Relaxed structures from a DFT study of Ni substituting for Ru at the coincidence interface of RuAl(110) with Si-terminated 3C-SiC(111)

They can include metastable forms and reference structures, such as a clean host or a free molecule. Learned potentials proposed many of the starting structures, and made any amorphous part.

A periodic cell (Al78C80NiRu77Si80), relaxed in r2SCAN with the first 66 atoms held:
316
Lattice="-8.9482 8.4365 0 -5.9655 -12.6547 0 -0.5415 -0.1772 22.9711" pbc="T T T"
Si -8.289 -10.577 20.204
Si -5.266 -9.76 20.234
Si -10.53 -8.459 20.198
Si -4.512 -6.818 20.2
Si -12.781 -6.377 20.186
Si -9.772 -5.571 20.23
Si -6.78 -4.674 20.187
Si -14.988 -4.277 20.176
Si -3.815 -3.89 20.176
Si -11.979 -3.455 20.225
Si -9.026 -2.583 20.207
Si -6.049 -1.75 20.206
Si -3.044 -0.958 20.249
Si -11.249 -0.465 20.199
Si -8.294 0.38 20.213
Si -5.274 1.254 20.211
Si -10.504 2.497 20.154
Si -7.533 3.328 20.23
Si -9.776 5.386 20.202
Si -7.515 -7.658 20.253
C -7.003 -9.369 20.807
C -9.242 -7.257 20.842
C -3.278 -5.556 20.793
C -11.516 -5.171 20.834
C -8.513 -4.281 20.769
C -5.529 -3.414 20.829
C -2.553 -2.675 20.818
C -10.742 -2.168 20.755
C -12.961 -0.067 20.777
C -10.011 0.809 20.804
C -7.011 1.589 20.839
C -9.258 3.713 20.79
C -6.299 4.602 20.774
C -8.579 6.693 20.828
C -6.235 -6.356 20.936
C -13.73 -3.068 20.883
C -7.768 -1.312 20.882
C -4.812 -0.457 20.858
C -1.851 0.372 20.894
C -4.04 2.533 20.858
Ru -6.372 -0.106 22.499
Ru -6.388 -4.475 22.636
Ru -15.377 -4.432 22.608
Ru -3.488 -0.151 22.619
Ru -9.481 -8.559 22.699
Ru -6.478 -8.618 22.744
Ru -3.326 -4.41 22.695
Ru -9.369 -4.341 22.678
Ru -9.439 -0.077 22.74
Al -11.008 1.851 22.734
Al -10.937 -6.439 22.801
Ru -12.351 -4.352 22.76
Al -4.968 -2.362 22.795
Al -2.024 -2.256 22.817
Al -10.909 -2.214 22.808
Al -7.884 -2.237 22.832
Al -7.847 1.945 22.787
Ru -6.439 4.141 22.818
Al -7.944 6.161 22.79
Al -7.885 -10.7 22.891
Al -7.975 -6.51 22.857
Al -4.991 -6.472 22.894
Al -13.923 -2.303 22.874
Ru -12.575 -0.149 22.872
Al -4.851 2.02 22.853
Ru -9.382 3.953 22.886
Al -7.364 -4.184 1.831
Al -4.383 -4.204 1.838
Ru -5.876 -2.085 1.837
Ru -8.893 2.18 1.826
Ru -8.88 6.32 1.837
Ru -5.901 -10.547 1.912
Al -10.316 -8.412 1.907
Al -7.409 -8.41 1.865
Ru -11.854 -6.305 1.898
Ru -8.893 -6.27 1.89
Ru -5.912 -6.303 1.931
Al -13.353 -4.203 1.9
Al -10.398 -4.171 1.912
Ru -11.866 -2.06 1.889
Ru -8.865 -2.087 1.862
Ru -2.928 -2.064 1.863
Al -10.324 0.02 1.909
Al -7.371 0.027 1.861
Al -4.415 0.019 1.852
Al -1.392 0 1.889
Ru -11.86 2.105 1.905
Ru -5.874 2.127 1.859
Ru -2.891 2.097 1.908
Al -4.471 -8.421 1.986
Al -7.345 4.246 1.991
Al -10.446 4.254 1.956
Al -7.368 -10.544 4.04
Ru -8.856 -8.422 3.99
Ru -5.913 -8.426 4.022
Al -10.363 -6.305 4.01
Al -7.386 -6.301 4.014
Al -4.398 -6.314 4.04
Ru -14.833 -4.213 3.995
Ru -11.869 -4.201 4
Ru -8.866 -4.185 3.97
Ru -5.88 -4.192 3.962
Ru -2.932 -4.201 4.007
Al -13.343 -2.086 4.029
Al -10.372 -2.079 4
Al -7.373 -2.08 3.986
Al -4.389 -2.085 4
Al -1.413 -2.099 4.001
Ru -11.851 0.03 4.02
Ru -8.864 0.035 3.982
Ru -5.885 0.02 3.962
Ru -2.899 0.007 3.988
Al -10.358 2.133 4.017
Al -7.39 2.133 3.998
Al -4.395 2.121 4.013
Ru -8.886 4.233 4.007
Ru -5.869 4.232 4.003
Al -7.395 6.334 3.997
Al -10.352 -8.423 6.08
Al -7.365 -8.435 6.105
Al -4.399 -8.409 6.12
Ru -11.867 -6.305 6.104
Ru -8.852 -6.304 6.104
Ru -5.893 -6.312 6.148
Al -13.356 -4.201 6.112
Al -10.359 -4.195 6.058
Al -7.374 -4.19 6.054
Al -4.393 -4.206 6.114
Ru -8.882 -2.079 6.098
Ru -5.872 -2.101 6.1
Ru -2.886 -2.107 6.143
Al -10.363 0.03 6.108
Al -7.371 0.022 6.082
Al -4.386 0.002 6.071
Al -1.397 0.003 6.109
Ru -5.884 2.122 6.12
Ru -2.899 2.097 6.126
Al -10.367 4.235 6.119
Al -7.376 4.228 6.084
Ru -8.866 6.33 6.145
Ru -5.866 -10.535 6.153
Ru -11.855 -2.079 6.154
Ru -11.846 2.143 6.157
Ru -8.875 2.141 6.152
Ru -8.877 -4.206 8.14
Al -7.388 -2.085 8.134
Al -7.356 -10.556 8.202
Ru -8.848 -8.451 8.164
Al -10.332 -6.328 8.157
Ru -14.83 -4.243 8.245
Ru -11.822 -4.208 8.179
Ru -5.918 -4.242 8.193
Al -10.372 -2.052 8.245
Al -4.371 -2.131 8.239
Ru -8.863 0.048 8.202
Ru -5.84 -0.001 8.163
Ru -2.899 -0.03 8.237
Al -4.376 2.104 8.21
Ru -5.886 4.243 8.178
Ru -8.847 4.257 8.239
Ru -5.883 -8.392 8.251
Al -7.404 -6.332 8.283
Al -4.407 -6.301 8.298
Ru -2.887 -4.196 8.274
Al -13.321 -2.083 8.293
Al -1.399 -2.106 8.33
Ru -11.863 0.081 8.251
Al -10.345 2.145 8.328
Al -7.348 2.128 8.252
Al -7.365 6.357 8.291
Al -10.317 -8.525 10.128
Al -7.42 -8.495 10.191
Al -7.497 -4.206 10.179
Al -4.496 -4.207 10.156
Al -13.227 -4.142 10.193
Al -10.295 -4.087 10.201
Al -7.27 0.038 10.191
Al -1.47 0.004 10.245
Al -10.378 0.072 10.236
Al -10.246 4.208 10.229
Al -7.337 4.262 10.21
Al -4.427 -8.45 10.284
Ru -8.816 -2.053 10.302
Ru -5.957 -2.104 10.256
Al -4.403 -0.058 10.271
Ni -2.811 2.078 10.262
Ru -5.927 -10.569 10.379
Ru -11.759 -6.341 10.361
Ru -9.035 -6.335 10.389
Ru -5.743 2.086 10.358
Ru -11.814 -2.061 10.454
Ru -8.753 2.077 10.536
Ru -11.95 2.21 10.643
Ru -6.054 -6.278 10.799
Ru -2.888 -2.281 10.84
Ru -8.798 6.516 10.778
Si -8.339 -10.527 12.53
Si -10.409 2.406 12.532
Si -5.39 -9.768 12.584
Si -7.621 -7.563 12.643
Si -4.522 -6.824 12.604
Si -12.75 -6.378 12.554
Si -9.764 -5.511 12.587
Si -15.025 -4.179 12.611
Si -3.864 -3.779 12.646
Si -12.015 -3.293 12.619
Si -9.056 -2.539 12.627
Si -6.083 -1.653 12.575
Si -11.332 -0.581 12.635
Si -5.375 1.327 12.626
Si -7.626 3.25 12.621
Si -10.601 -8.478 12.672
Si -6.797 -4.626 12.673
Si -3.136 -0.785 12.708
Si -8.346 0.485 12.655
Si -9.819 5.434 12.666
C -3.292 -5.507 13.131
C -6.301 -6.349 13.198
C -11.527 -5.057 13.198
C -2.597 -2.523 13.213
C -8.543 6.73 13.166
C -7.104 -9.269 13.262
C -9.34 -7.203 13.307
C -8.535 -4.239 13.284
C -5.566 -3.367 13.287
C -13.768 -2.982 13.309
C -7.806 -1.248 13.266
C -4.855 -0.387 13.291
C -13.058 -0.074 13.268
C -1.849 0.434 13.262
C -10.09 0.742 13.309
C -4.078 2.519 13.32
C -9.332 3.76 13.3
C -6.373 4.585 13.261
C -10.746 -2.169 13.404
C -7.077 1.652 13.392
Si -3.308 -5.538 15.104
Si -11.53 -5.089 15.125
Si -8.551 6.71 15.129
Si -7.081 -9.294 15.154
Si -9.306 -7.205 15.188
Si -6.298 -6.369 15.15
Si -8.543 -4.245 15.169
Si -5.569 -3.391 15.166
Si -13.774 -2.984 15.175
Si -2.605 -2.547 15.161
Si -10.772 -2.154 15.23
Si -7.806 -1.276 15.165
Si -4.838 -0.417 15.176
Si -13.036 -0.057 15.156
Si -1.845 0.416 15.159
Si -10.054 0.778 15.178
Si -7.063 1.659 15.224
Si -4.073 2.512 15.19
Si -9.312 3.754 15.169
Si -6.333 4.597 15.155
C -5.046 -5.106 15.733
C -11.052 4.186 15.75
C -6.562 -10.99 15.788
C -8.791 -8.885 15.827
C -5.812 -8.055 15.786
C -11.048 -6.781 15.775
C -8.031 -5.947 15.779
C -13.276 -4.69 15.761
C -10.277 -3.858 15.818
C -7.293 -2.98 15.792
C -4.321 -2.125 15.782
C -12.522 -1.736 15.812
C -1.34 -1.3 15.752
C -9.526 -0.888 15.83
C -6.556 -0.033 15.834
C -3.569 0.813 15.814
C -11.79 1.219 15.766
C -8.814 2.065 15.804
C -5.81 2.925 15.817
C -8.065 5.022 15.773
Si -6.553 -10.996 17.679
Si -8.784 -8.886 17.709
Si -5.799 -8.065 17.693
Si -11.037 -6.79 17.675
Si -8.029 -5.956 17.687
Si -5.048 -5.116 17.65
Si -13.266 -4.689 17.665
Si -10.275 -3.853 17.704
Si -7.291 -2.99 17.681
Si -4.315 -2.147 17.683
Si -12.511 -1.735 17.695
Si -1.335 -1.316 17.675
Si -9.525 -0.885 17.697
Si -6.549 -0.032 17.709
Si -3.564 0.808 17.701
Si -11.775 1.211 17.664
Si -8.79 2.059 17.684
Si -5.801 2.926 17.692
Si -11.039 4.172 17.659
Si -8.051 5.008 17.676
C -8.281 -10.591 18.322
C -5.292 -9.766 18.319
C -10.52 -8.469 18.303
C -7.515 -7.631 18.339
C -4.555 -6.797 18.299
C -12.781 -6.376 18.293
C -9.772 -5.549 18.32
C -6.774 -4.694 18.287
C -15.01 -4.262 18.288
C -3.819 -3.846 18.276
C -12.02 -3.441 18.312
C -9.012 -2.581 18.314
C -6.041 -1.729 18.321
C -3.068 -0.895 18.333
C -11.259 -0.47 18.291
C -8.281 0.372 18.324
C -5.29 1.234 18.326
C -10.53 2.477 18.271
C -7.537 3.313 18.311
C -9.785 5.426 18.287

A periodic cell (Al78C80NiRu77Si80), relaxed in r2SCAN with the first 66 atoms held:
316
Lattice="-8.9482 8.4365 0 -5.9655 -12.6547 0 -0.5415 -0.1772 22.9711" pbc="T T T"
Si -8.289 -10.577 20.204
Si -5.266 -9.76 20.234
Si -10.53 -8.459 20.198
Si -4.512 -6.818 20.2
Si -12.781 -6.377 20.186
Si -9.772 -5.571 20.23
Si -6.78 -4.674 20.187
Si -14.988 -4.277 20.176
Si -3.815 -3.89 20.176
Si -11.979 -3.455 20.225
Si -9.026 -2.583 20.207
Si -6.049 -1.75 20.206
Si -3.044 -0.958 20.249
Si -11.249 -0.465 20.199
Si -8.294 0.38 20.213
Si -5.274 1.254 20.211
Si -10.504 2.497 20.154
Si -7.533 3.328 20.23
Si -9.776 5.386 20.202
Si -7.515 -7.658 20.253
C -7.003 -9.369 20.807
C -9.242 -7.257 20.842
C -3.278 -5.556 20.793
C -11.516 -5.171 20.834
C -8.513 -4.281 20.769
C -5.529 -3.414 20.829
C -2.553 -2.675 20.818
C -10.742 -2.168 20.755
C -12.961 -0.067 20.777
C -10.011 0.809 20.804
C -7.011 1.589 20.839
C -9.258 3.713 20.79
C -6.299 4.602 20.774
C -8.579 6.693 20.828
C -6.235 -6.356 20.936
C -13.73 -3.068 20.883
C -7.768 -1.312 20.882
C -4.812 -0.457 20.858
C -1.851 0.372 20.894
C -4.04 2.533 20.858
Ru -6.372 -0.106 22.499
Ru -6.388 -4.475 22.636
Ru -15.377 -4.432 22.608
Ru -3.488 -0.151 22.619
Ru -9.481 -8.559 22.699
Ru -6.478 -8.618 22.744
Ru -3.326 -4.41 22.695
Ru -9.369 -4.341 22.678
Ru -9.439 -0.077 22.74
Al -11.008 1.851 22.734
Al -10.937 -6.439 22.801
Ru -12.351 -4.352 22.76
Al -4.968 -2.362 22.795
Al -2.024 -2.256 22.817
Al -10.909 -2.214 22.808
Al -7.884 -2.237 22.832
Al -7.847 1.945 22.787
Ru -6.439 4.141 22.818
Al -7.944 6.161 22.79
Al -7.885 -10.7 22.891
Al -7.975 -6.51 22.857
Al -4.991 -6.472 22.894
Al -13.923 -2.303 22.874
Ru -12.575 -0.149 22.872
Al -4.851 2.02 22.853
Ru -9.382 3.953 22.886
Al -7.371 -4.182 1.832
Al -4.385 -4.202 1.834
Ru -5.879 -2.084 1.838
Ru -8.899 2.179 1.824
Ru -8.885 6.324 1.836
Ru -5.904 -10.544 1.911
Al -10.319 -8.409 1.91
Al -7.416 -8.407 1.866
Ru -11.859 -6.302 1.898
Ru -8.897 -6.268 1.889
Ru -5.916 -6.301 1.932
Al -13.362 -4.201 1.897
Al -10.4 -4.168 1.912
Ru -11.871 -2.057 1.89
Ru -8.868 -2.084 1.859
Ru -2.933 -2.062 1.864
Al -10.327 0.021 1.91
Al -7.376 0.029 1.864
Al -4.42 0.022 1.852
Al -1.398 0.004 1.891
Ru -11.865 2.104 1.905
Ru -5.878 2.129 1.856
Ru -2.895 2.102 1.908
Al -4.476 -8.419 1.987
Al -7.352 4.249 1.99
Al -10.452 4.255 1.956
Al -7.371 -10.535 4.034
Ru -8.864 -8.417 3.996
Ru -5.922 -8.419 4.024
Al -10.369 -6.299 4.012
Al -7.4 -6.295 4.017
Al -4.404 -6.311 4.041
Ru -14.845 -4.207 3.999
Ru -11.883 -4.194 3.993
Ru -8.874 -4.182 3.974
Ru -5.881 -4.186 3.954
Ru -2.943 -4.195 4.008
Al -13.36 -2.079 4.035
Al -10.375 -2.076 3.999
Al -7.384 -2.078 3.988
Al -4.396 -2.078 4.007
Al -1.426 -2.09 4.003
Ru -11.859 0.034 4.019
Ru -8.874 0.035 3.985
Ru -5.894 0.023 3.963
Ru -2.909 0.016 3.992
Al -10.366 2.136 4.015
Al -7.412 2.137 3.978
Al -4.403 2.129 4.005
Ru -8.901 4.242 4.004
Ru -5.881 4.237 3.999
Al -7.405 6.34 3.997
Al -10.375 -4.191 6.043
Al -7.378 -4.187 6.04
Al -10.365 -8.411 6.08
Al -7.383 -8.419 6.115
Al -4.412 -8.406 6.118
Ru -11.881 -6.294 6.102
Ru -8.865 -6.276 6.121
Ru -5.905 -6.308 6.144
Al -13.368 -4.186 6.112
Al -4.412 -4.199 6.116
Ru -11.862 -2.07 6.139
Ru -8.893 -2.103 6.115
Ru -5.891 -2.096 6.104
Al -10.368 0.032 6.106
Al -7.393 0.019 6.081
Al -4.401 0.011 6.077
Al -1.417 0.013 6.121
Ru -8.89 2.149 6.145
Ru -5.922 2.129 6.085
Ru -2.903 2.11 6.109
Al -10.383 4.244 6.122
Al -7.4 4.244 6.072
Ru -8.886 6.344 6.145
Ru -5.892 -10.525 6.167
Ru -2.899 -2.094 6.156
Ru -11.857 2.15 6.157
Al -10.358 -6.315 8.148
Ni -8.891 -4.195 8.105
Al -7.399 -2.074 8.136
Al -4.434 2.132 8.102
Al -7.398 -10.546 8.245
Ru -8.876 -8.423 8.171
Ru -14.846 -4.224 8.249
Ru -11.797 -4.188 8.163
Ru -5.979 -4.242 8.194
Al -4.403 -2.129 8.237
Al -10.395 -2.033 8.22
Ru -5.869 0.008 8.163
Ru -2.93 -0.026 8.247
Ru -11.876 0.101 8.246
Ru -8.877 0.051 8.202
Al -7.37 2.136 8.245
Ru -8.864 4.272 8.238
Ru -5.928 4.261 8.16
Ru -5.891 -8.391 8.257
Al -7.406 -6.337 8.265
Al -4.429 -6.288 8.293
Ru -2.911 -4.186 8.277
Al -13.314 -2.071 8.277
Al -1.416 -2.089 8.34
Al -10.354 2.158 8.322
Al -7.387 6.384 8.284
Al -10.397 -8.393 10.115
Al -7.44 -8.501 10.199
Al -7.54 -4.198 10.157
Al -4.523 -4.204 10.153
Al -13.231 -4.115 10.178
Al -10.297 -4.088 10.168
Ru -8.857 -2.076 10.249
Al -7.298 0.032 10.2
Al -10.382 0.084 10.236
Al -10.254 4.215 10.227
Al -7.346 4.275 10.21
Al -4.417 -8.434 10.287
Ru -9.025 -6.265 10.322
Ru -5.985 -2.122 10.263
Al -4.45 -0.142 10.285
Al -1.484 0.051 10.26
Ru -5.714 2.094 10.327
Ru -3.013 2.1 10.34
Ru -5.876 -10.539 10.363
Ru -11.804 -6.289 10.351
Ru -11.799 -2.053 10.444
Ru -8.762 2.089 10.534
Ru -11.961 2.222 10.641
Ru -6.075 -6.279 10.796
Ru -8.815 6.549 10.782
Ru -2.894 -2.302 10.855
Si -10.402 2.405 12.529
Si -8.299 -10.539 12.6
Si -5.365 -9.77 12.584
Si -7.601 -7.579 12.648
Si -4.514 -6.826 12.601
Si -12.738 -6.392 12.555
Si -9.743 -5.524 12.561
Si -15.009 -4.2 12.623
Si -3.855 -3.782 12.647
Si -11.997 -3.301 12.608
Si -9.033 -2.527 12.601
Si -6.072 -1.652 12.58
Si -11.32 -0.582 12.633
Si -5.355 1.325 12.627
Si -7.617 3.244 12.616
Si -10.571 -8.501 12.678
Si -6.787 -4.628 12.666
Si -3.122 -0.778 12.705
Si -8.333 0.481 12.657
Si -9.812 5.432 12.665
C -3.283 -5.509 13.129
C -6.29 -6.353 13.195
C -11.508 -5.069 13.182
C -2.589 -2.522 13.214
C -8.525 6.715 13.173
C -7.074 -9.277 13.282
C -9.321 -7.214 13.296
C -8.525 -4.239 13.267
C -5.557 -3.37 13.286
C -13.752 -2.991 13.301
C -7.792 -1.247 13.273
C -4.842 -0.388 13.292
C -13.044 -0.074 13.269
C -1.822 0.421 13.288
C -10.08 0.742 13.306
C -4.064 2.506 13.348
C -9.322 3.758 13.297
C -6.352 4.57 13.253
C -10.73 -2.172 13.392
C -7.061 1.65 13.387
Si -6.291 -6.371 15.15
Si -3.301 -5.541 15.102
Si -11.518 -5.095 15.115
Si -8.541 6.703 15.133
Si -7.062 -9.299 15.17
Si -9.296 -7.212 15.182
Si -8.535 -4.247 15.155
Si -5.562 -3.394 15.165
Si -13.761 -2.989 15.171
Si -2.599 -2.55 15.161
Si -10.761 -2.157 15.22
Si -7.796 -1.278 15.165
Si -4.828 -0.419 15.178
Si -13.025 -0.058 15.156
Si -1.829 0.406 15.177
Si -10.045 0.775 15.175
Si -7.053 1.655 15.221
Si -4.062 2.505 15.212
Si -9.305 3.751 15.167
Si -6.321 4.589 15.152
C -5.039 -5.108 15.732
C -11.045 4.183 15.748
C -6.548 -10.996 15.796
C -8.778 -8.888 15.832
C -5.8 -8.054 15.79
C -11.038 -6.787 15.77
C -8.025 -5.949 15.773
C -13.264 -4.696 15.757
C -10.268 -3.862 15.81
C -7.287 -2.984 15.79
C -4.314 -2.128 15.783
C -12.512 -1.739 15.808
C -1.329 -1.309 15.76
C -9.518 -0.891 15.828
C -6.547 -0.035 15.835
C -3.557 0.805 15.824
C -11.781 1.218 15.765
C -8.805 2.062 15.801
C -5.802 2.92 15.823
C -8.054 5.016 15.772
Si -5.043 -5.117 17.65
Si -6.545 -10.998 17.684
Si -8.777 -8.887 17.712
Si -5.792 -8.065 17.696
Si -11.031 -6.793 17.672
Si -8.025 -5.957 17.684
Si -13.259 -4.692 17.663
Si -10.269 -3.856 17.7
Si -7.287 -2.992 17.679
Si -4.311 -2.149 17.684
Si -12.504 -1.738 17.692
Si -1.329 -1.321 17.679
Si -9.521 -0.887 17.694
Si -6.544 -0.033 17.71
Si -3.558 0.804 17.707
Si -11.769 1.21 17.663
Si -8.785 2.057 17.683
Si -5.796 2.923 17.696
Si -11.034 4.169 17.658
Si -8.045 5.005 17.676
C -8.275 -10.594 18.324
C -5.285 -9.767 18.32
C -10.515 -8.471 18.303
C -7.51 -7.631 18.34
C -4.549 -6.797 18.3
C -12.775 -6.379 18.291
C -9.768 -5.551 18.318
C -6.77 -4.695 18.286
C -15.004 -4.265 18.289
C -3.815 -3.848 18.276
C -12.015 -3.443 18.31
C -9.008 -2.583 18.313
C -6.037 -1.732 18.32
C -3.063 -0.899 18.336
C -11.255 -0.471 18.291
C -8.277 0.37 18.323
C -5.285 1.232 18.328
C -10.525 2.475 18.271
C -7.533 3.31 18.312
C -9.78 5.422 18.288
